First-principles data

At the vdW-DF2 level, K4ZnSb2 (R-3m) shows a minimum optical phonon frequency ω_min at the Γ point (imaginary modes negative) of 23.60 cm^-1.

At the PET-MAD-S 1.6 (machine-learned potential) level, Hf5In (P4/mmm) (remark: without LO-TO splitting) shows an ω_max(Γ) of 139 cm^-1.

At the PBEsol level, Ca2PtAu3 (R-3m) (on the lattice of Ca2PtNi3) shows a phonon resistivity ρ_ph perpendicular to c at room temperature of 13.61 μΩ-cm, a ρ_ph(300 K) along c of 18.95 μΩ-cm, a λ_ep of 0.276 and an average distance an electron travels between collisions at room temperature of 9.140 nm.

According to r2SCAN, Cd2Zn3Se3Te2 (R3m) has a computed lowest direct bandgap of 0.501 eV.